the Y-Cu-Au compound Y<sub>10</sub>CuAu (I4/mmm) (at the lattice parameters of La<sub>10</sub>CuAu) was studied in r2SCAN, where its lowest optical phonon at the zone centre (negative if imaginary) equals 32.52 cm⁻¹.
Within HSE12, the Pd-Zn-Cu compound Pd<sub>5</sub>Zn<sub>2</sub>Cu (I4/mmm) (remark: doubtful) is found to have a density of states within about 0.2 eV of the Fermi level of 0.189 states/eV per atom.
the Rh-Cu compound RhCu (R-3m) (at the lattice parameters of PtCu) was studied in PBEsol (remark: doubtful), where its Drude plasma energy (along c) equals 5.730 eV.
the Ru-Rh compound RuRh (Pmmn) was studied in AM05, where its volume equals 13.3 Å³/atom.
Within PBEsol, MgZnS2 (I-42d) (at 1 GPa) is found to have a static dielectric constant of 7.7.
Within PET-MAD-S 1.6 (machine-learned potential), the Ta-Ir-Cu compound TaIr<sub>2</sub>Cu (I4/mmm) is found to have a volume of 14.6 Å³/atom.
Within DD-RSH-CAM, Rb<sub>2</sub>GeSeTe (P2<sub>1</sub>/m) (at the lattice parameters of K<sub>2</sub>GeSeTe) is found to have a calculated smallest direct gap of 2.168 eV.
the Sr-Ca-Au-Ga compound SrCaAu<sub>2</sub>Ga<sub>2</sub> (P-3m1) was studied in HSE12s+SOC, where its calculated band gap equals 0.00 eV.